DFT results

[r2SCAN+rVV10] Ag2 O3 S1 in P2_1/c, #14: computed bandgap = 2.46 eV [measured: optical gap 3.31 eV (powder, UV-vis diffuse reflectance)]
[r2SCAN+rVV10] As3 Ge1 Th4 in Cmmm, #65: total magnetic moment per atom = 0.00 μ_B/atom
[r2SCAN+rVV10] Bi2InTe4 in R-3m: avg. imaginary dielectric constant from band-to-band transitions (800–2500 nm) = 20.5, ⟨σ_abs⟩/V over the 700–1350 nm band for a small sphere in H₂O = 2.51 μm² per μm³, ⟨σ_abs⟩/V over the 400–700 nm band for a small sphere in H₂O = 7.6 μm² per μm³
[r2SCAN] orthorhombic ZnGeN2: total magnetic moment per atom = 0.00 μ_B/atom